Within ωB97M-V//r2SCAN+rVV10, the reaction PH3(g) + H* → PH2* + H2(g) (exchange with a surface group; the two bonds swap partners) at a surface Si atom that is rebonded to a step on stepped H-covered Si(001)-(2×1) with SB steps of the rebonded type (4.73 nm² surface cell) (remark: not checked against measurements) is found to have an adsorption energy before reaction (negative if bound) of -0.33 eV, an energy of the separated products relative to the separated reactants of -0.19 eV, a reaction energy from separated reactants to adsorbed products, before desorption of -0.27 eV and a desorption energy E_des (gaseous product) of 0.08 eV.
Within RPBE//r2SCAN+rVV10, the reaction O-SiMe3* + O3 → O-SiMe2(CH2-OOOH)* (oxidant's insertion; following O-H* + SiMe3(NMe2) → O-SiMe3* + HNMe2; the grafted Si is bonded to one O of the surface) on α-cristobalite SiO₂(101) terminated by 4.9 non-geminal single silanol groups per nm² (1.63 nm² surface cell) (remark: not checked against measurements) is found to have an adsorption energy before reaction (negative if bound) of 0.12 eV, a reaction energy relative to the separated reactants of -1.27 eV and a ΔE_rxn from the separated reactants to the product, at the most favourable site found of -1.28 eV.
The reaction O-H* + SiMe3(NMe2) → O-SiMe3* + HNMe2 (first ligand exchange) on hydroxylated monoclinic HfO2(-111), with 2.3 terminal OH and 2.3 bridging OH per nm² (1.31 nm² cell) was studied in ωB97M-V//r2SCAN+rVV10 (remark: not checked against measurements), where its adsorption energy before reaction (negative if bound) equals -1.33 eV.
Within HSE06-D3(BJ)//r2SCAN+rVV10, the reaction SiH4(g) + Cl* → H* + SiH3Cl(g) (exchange with a surface group; the two bonds swap partners) at a surface Ge atom next to Si on Cl/Si(001)-(2×1) (2.36 nm² surface cell) (remark: not checked against measurements) is found to have an adsorption energy before reaction (negative if bound) of -0.18 eV.
The reaction SiH2Cl2(g) → SiH2Cl* + Cl* (dissociative adsorption) at the two atoms of one dimer (bare Ge and bare Ge) on otherwise H-covered Ge(001)-2×1 (2.56 nm² cell) was studied in HSE06-D3(BJ)//r2SCAN+rVV10 (remark: not checked against measurements), where its adsorption energy before reaction (negative if bound) equals -0.58 eV and its reaction energy relative to the separated reactants equals -1.78 eV.
Within ωB97M-V//r2SCAN+rVV10, the reaction H(g) + F* → HF(g) (abstraction by a radical) at a surface C atom at a step's edge on otherwise H-passivated 4H-SiC(0001) surface with bilayer-high steps (H adsorbed on a neighbouring C atom, 2.62 nm² slab cell) (remark: not checked against measurements) is found to have an adsorption energy before reaction (negative if bound) of 0.04 eV, an energy of the separated products relative to the separated reactants of -1.71 eV, a reaction energy from separated reactants to adsorbed products, before desorption of -1.89 eV and a desorption energy E_des (gaseous product) of 0.18 eV.
The reaction N-SiH2Cl* + H → N-SiHCl* + H2 (hydrogen abstraction by a radical; following N-H* + SiH2Cl2 → N-SiH2Cl* + HCl; the grafted Si is bonded to one NH of the surface) on β-Si₃N₄(0001) with mixed NH₂ (6.0 per nm²) and NH (6.0 per nm²) termination (1.50 nm² surface cell) was studied in HSE06-D3(BJ)//r2SCAN+rVV10 (remark: not checked against measurements), where its adsorption energy before reaction (negative if bound) equals -0.02 eV, its energy of the separated products relative to the separated reactants equals -0.54 eV, its reaction energy from separated reactants to adsorbed products, before desorption equals -0.61 eV and its desorption energy E_des (gaseous product) equals 0.07 eV.
Within ωB97M-V//r2SCAN+rVV10, the reaction O-H* + MoO2Cl2 → O-MoO2Cl* + HCl (first ligand exchange) on hydroxylated bixbyite In₂O₃(111) with 3.4 bridging OH/nm² (1.78 nm² surface cell) (remark: not checked against measurements; a more strongly bound state lies off this path) is found to have an adsorption energy before reaction (negative if bound) of -1.92 eV.
The ligand transfer F* + SiCl4 → Cl* + SiFCl3, which hands Cl to the added Al atom (originally bonded to 5 F; already with 2 Cl in place of as many F) on α-AlF₃(011̄2) carrying one AlF₃ adspecies (1.92 nm² surface cell) was studied in RPBE//r2SCAN+rVV10 (remark: not checked against measurements), where its adsorption energy before reaction (negative if bound) equals 0.52 eV.
The ligand transfer F* + AlCl(CH3)2 → Cl* + AlF(CH3)2, which hands Cl to a top Sc atom (originally bonded to 5 F) on fivefold-coordinated site on ScF₃(100) (1.62 nm² surface cell) was studied in ωB97M-V//r2SCAN+rVV10 (remark: not checked against measurements), where its adsorption energy before reaction (negative if bound) equals -2.32 eV and its ΔE (separated reactants → separated products) equals -0.23 eV.
Within r2SCAN+rVV10, the reaction Si2H6(g) → Si2H5* + H* (dissociative adsorption) at the two atoms of one dimer (bare Ge and bare Ge) on clean (2×1)-reconstructed Ge₀.₈₇₅Sn₀.₁₂₅(001) under −1.9% epitaxial strain, matched to Ge (2.56 nm² surface cell) (remark: not checked against measurements; one random arrangement of the alloy) is found to have an adsorption energy before reaction (negative if bound) of -0.53 eV and a reaction energy relative to the separated reactants of -1.74 eV.